Calculated properties

[r2SCAN+rVV10] OH-terminated amorphous SiO2 (4.1 OH nm⁻²), reaction O-H* + Mn(iPr-amd)2 → O-Mn(iPr-amd)* + HiPr-amd (Mn(iPr-amd)2 = bis(N,N'-diisopropylacetamidinato)manganese) at a full inhibitor layer of (dimethylamino)trimethylsilane (bound by SiMe3(NMe2) + H* → SiC3H9* + C2H7N; 2.8 per nm²), simulation cell cross-section 1.45 nm² (remark: one patch of a glass that a learned potential made; the slab has a lower form): r‡(H–N) for the reacting atoms = 1.33 angstrom, r‡(Mn–O) for the reacting atoms = 2.47 angstrom, r‡(O–H) for the reacting atoms = 1.26 angstrom, shorter of the two Mn-N distances involved in the reaction at the transition state = 2.12 angstrom, reacting Mn-N distance at the transition state (longer of two) = 2.38 angstrom
[transition-state theory on r2SCAN+rVV10] OH-terminated amorphous Al2O3 (7.2 OH nm⁻²), reaction C4H7O2* + H2 → nPrCOOH + H* at a full inhibitor layer of butanoic acid (bound by nPrCOOH + OH* → C4H7O2* + H2O; 4.5 per nm²), surface cell area 1.11 nm², p = 10 Pa (remark: this method missed its lab check on layers' densities and losses; a higher saddle may lie on the way; one patch of a glass that a learned potential made; the reference surface relaxed to a lower form; the slab has a lower form): Arrhenius parameter E_a for the rate constant from the adsorbed state at 250 °C = 1.89 eV, log10 of the pre-exponential factor for the reaction from the adsorbed state in s⁻¹ at 250 °C = 11.4, common logarithm of the forward reaction rate coefficient (per second, from the adsorbed state) at 250 °C = -6.8, log10 of the rate constant of the reverse reaction in s⁻¹ at 250 °C = 8.3, log10 of the reaction probability per surface collision at 250 °C = -20.5
[r2SCAN+rVV10] Cu (111), bare, reaction Co(CO)3(NO) → Co(CO)2(NO)* + CO* at a full inhibitor layer of aniline (bound by aniline → C6H6N* + ½ H2; 5.4 per nm²), less one molecule per cell,, simulation cell cross-section 1.48 nm² (remark: not checked against measurements): ΔE_rxn (separated reactants → adsorbed products) = 0.70 eV
[transition-state theory on rev-vdW-DF2//r2SCAN+rVV10] Pt (111), bare, reaction Ru(tmm)(CO)3 → C7H5O3Ru* + H* (by C-H scission; Ru(tmm)(CO)3 = tricarbonyl(trimethylenemethane)ruthenium) at a full inhibitor layer of pyridine (bound by pyridine → C5H4N* + ½ H2; 4.2 per nm²), less one molecule per cell,, surface cell area 1.67 nm², p = 10 Pa (remark: not checked against measurements; from a constrained structure, not a true saddle; the inhibitors move aside, over an unknown barrier; the rate leaves out the wait in a deeper state, so may be far too fast; the top may be a constrained point on the way into the layer; with estimated vibrations): Arrhenius parameter E_a for the rate constant from the adsorbed state at 250 °C = 1.06 eV, common logarithm of the forward reaction rate coefficient (per second, from the adsorbed state) at 250 °C = 1.9, log10 of the rate constant of the reverse reaction in s⁻¹ at 250 °C = -4.6, log10 of the reaction probability per surface collision at 250 °C = -12.3
[transition-state theory on rev-vdW-DF2//r2SCAN+rVV10] Mo (110), bare, reaction [C8H17O3P]H* + MoCl5 → [C8H17O3P]MoCl4* + HCl at a full inhibitor layer of octylphosphonic acid (bound by OctPO3H2 → PC8H18O3* + ½ H2; 5.9 per nm²), surface cell area 1.54 nm², p = 10 Pa (remark: not checked against measurements; from a constrained structure, not a true saddle; the adsorbed precursor is ionized, so this holds only at about one per cell; the final products' energy is unknown; with estimated vibrations): log10 of the site-normalized net reaction rate in s⁻¹ at 250 °C, with competing channels neglected = -70.1, log10 of the site-normalized net reaction rate in s⁻¹ at 400 °C, with competing channels neglected = -54.7, log10 of the site-normalized net reaction rate in s⁻¹ at 550 °C, with competing channels neglected = -44.9
[transition-state theory on r2SCAN+rVV10] Rh (111), bare, reaction MoO2Cl2 → MoO2Cl* + Cl* at a full inhibitor layer of butanethiol (bound by BuSH → C4H9S* + ½ H2; 7.0 per nm²), surface cell area 0.99 nm², p = 10 Pa (remark: not checked against measurements; a product has no bond to the surface, and might desorb; an inhibitor lifts off the surface, over an unknown barrier; an unconfirmed saddle; includes a rearrangement of the surface; r2SCAN+rVV10's magnetism here may be an artefact; the inhibitors move aside, over an unknown barrier; the product can fall back, so it assumes a further step that takes 1 s; with estimated vibrations): log10 of the site-normalized net reaction rate in s⁻¹ at 250 °C, with competing channels neglected = -15.2, log10 of the site-normalized net reaction rate in s⁻¹ at 400 °C, with competing channels neglected = -14.8, log10 of the site-normalized net reaction rate in s⁻¹ at 550 °C, with competing channels neglected = -14.4
[transition-state theory on ωB97M-V//r2SCAN+rVV10] amorphous Si3N4 with 4.3 NH2 and 4.3 NH per nm², reaction C4H7O2* + H2O → nPrCOOH + OH* at a full inhibitor layer of butanoic acid (bound by nPrCOOH + NH2* → C4H7O2* + NH3; 4.3 per nm²), 1.16 nm² cell, gas at 10 Pa (remark: r2SCAN+rVV10 missed its lab check on layers' densities and losses; a higher saddle may lie on the way; a lower path may exist; an unconfirmed saddle; its edge-sharing tetrahedra may be unusually reactive; one patch of a glass that a learned potential made; the loss may only thin the layer; the slab has a lower form; with estimated vibrations): log10 of the site-normalized net reaction rate in s⁻¹ at 150 °C, with competing channels neglected = -2.8, log10 of the site-normalized net reaction rate in s⁻¹ at 250 °C, with competing channels neglected = -1.7, log10 of the site-normalized net reaction rate in s⁻¹ at 350 °C, with competing channels neglected = -0.9, log10 of the site-normalized net reaction rate in s⁻¹ at 450 °C, with competing channels neglected = -0.2
[optB88-vdW//r2SCAN+rVV10] hydroxylated monoclinic ZrO2(-111), with 4.5 bridging OH per nm², carrying the product of O-H* + Ru(PhEt)(Et-chd) → O-Ru(PhEt)(Et-chd·H)*, reaction Ru(PhEt)(Et-chd·H)* + H2 → RuH(PhEt)(Et-chd·H)* + H* (with that H on an atom that held the fragment), simulation cell cross-section 1.33 nm² (remark: not checked against measurements; a higher saddle may lie on the way; a lower path may exist; an unconfirmed saddle; the reference surface relaxed to a lower form; the surface rearranged as it relaxed): transition-state energy relative to the separated reactants = 0.94 eV
[rev-vdW-DF2//r2SCAN+rVV10] Ru (0001), bare, reaction [C6H6N]* + CCTBA → [C6H6N]Co2(CO)5(C6H10)* + CO (CCTBA = dicobalt hexacarbonyl tert-butylacetylene) at a full inhibitor layer of aniline (bound by aniline → C6H6N* + ½ H2; 1.9 per nm²), simulation cell cross-section 1.57 nm² (remark: not checked against measurements; a spectator ligand has slipped on or left its metal): ΔE_rxn (separated reactants → adsorbed products) = -1.08 eV, overall reaction energy, separated reactants to separated products = 0.84 eV
[HSE06-D3(BJ)//r2SCAN+rVV10] amorphous Si2N2O (1.7 NH2/nm², 3.4 OH/nm², 3.4 NH/nm²), bis(ethylcyclopentadienyl)ruthenium adsorbed on a full inhibitor layer of (dimethylamino)trimethylsilane (bound by SiMe3(NMe2) + H* → SiC3H9* + C2H7N; 2.5 per nm²), simulation cell cross-section 1.18 nm² (remark: not checked against measurements; one patch of a glass that a learned potential made; the slab has a lower form): molecular adsorption energy (negative if bound) = -0.71 eV
[transition-state theory on optB88-vdW//r2SCAN+rVV10] disordered RuO2 layer on Ru(0001), with 3.8 OH per nm² (a model of ruthenium's native oxide), reaction Hf(NEtMe)4 → C12H31HfN4* + H* (by C-H scission; Hf(NEtMe)4 = tetrakis(ethylmethylamido)hafnium), surface cell area 1.57 nm², p = 10 Pa (remark: r2SCAN+rVV10 missed its lab check on sticking probabilities; a lower, reacted state exists; a structure isn't fully relaxed; includes a change of the surface's moments; includes a rearrangement of the surface; its electronic state is in doubt; one patch of a glass that a learned potential made; the product can fall back, so it assumes a further step that takes 1 s): log10 of the site-normalized net reaction rate in s⁻¹ at 150 °C, with competing channels neglected = 1.8, log10 of the site-normalized net reaction rate in s⁻¹ at 250 °C, with competing channels neglected = 1.4, log10 of the site-normalized net reaction rate in s⁻¹ at 350 °C, with competing channels neglected = 1.1, log10 of the site-normalized net reaction rate in s⁻¹ at 450 °C, with competing channels neglected = -0.3
[transition-state theory on rev-vdW-DF2//r2SCAN+rVV10] TiN (100), bare, reaction Ru(chd)(CO)3 → Ru(chd)(CO)2* + CO* (Ru(chd)(CO)3 = tricarbonyl(1,3-cyclohexadiene)ruthenium) at a full inhibitor layer of 3-hexyne (bound by hexyne → C6H9* + ½ H2; 2.8 per nm²), less one molecule per cell,, surface cell area 1.78 nm², p = 10 Pa (remark: not checked against measurements; from a constrained structure, not a true saddle; the product can fall back, so it assumes a further step that takes 1 s; with estimated vibrations): log10 of the site-normalized net reaction rate in s⁻¹ at 150 °C, with competing channels neglected = -17.2, log10 of the site-normalized net reaction rate in s⁻¹ at 250 °C, with competing channels neglected = -16.8, log10 of the site-normalized net reaction rate in s⁻¹ at 350 °C, with competing channels neglected = -16.6